DFT results

HISS gives a Si dangling bond (backed by three Si, a centre of the Pb family) near the interface of SiO2/Si(111) interface (model 2) (1.1 Å from interface 2 into Si, Fermi energy at the Si VBM, chemical potential from H2 molecules) (remark: one site in one model; not checked against measurements) a defect formation energy at charge +1, measured from the H-passivated configuration of the site of 1.00 eV, a defect formation energy at charge 0, measured from the H-passivated configuration of the site of 1.23 eV and a defect formation energy at charge -1, measured from the H-passivated configuration of the site of 2.56 eV.